First-principles data

* HgBeZn2S4 (R3m, No. 160): PBEsol electron effective mass m* 0.16 m_0